First-principles data

O7Ti2W (C2/m) | r2SCAN+U | modulus of elasticity in shear 73 GPa | Young modulus 189 GPa
AsCu3O4 (Pc), temperature: 300 | Boltzmann equation in PET-MAD, on a structure that the potential relaxed and DFT didn't | average phonon broadening relative to mode frequency at 300 K from the BTE with a machine-learning force field 12.36 %
FeIr (P4/mmm) | r2SCAN meta-GGA | crystal density 15.45 g/cc | formation energy with respect to competing phases 11 meV/atom | N(EF) 0.50 per eV per atom
Be2GeO4 (Pnma) | r2SCAN meta-GGA | volume per atom 9.3 Å3/atom
Br3In (P-3) | r2SCAN meta-GGA | bulk modulus K 17 GPa
K2MoN4Ti (Pca2_1) | HSE06 hybrid DFT | volume per atom 17.2 Å3/atom
C2HfN4 (Pbcn) | r2SCAN meta-GGA | E_f -0.63 eV/atom
AsSi (R3m) | r2SCAN+rVV10 | crystal density 3.75 g/cc | cohesion energy 4.04 eV/atom; vs experiment: AsSi (C2/m): density = 3.76 g/cm³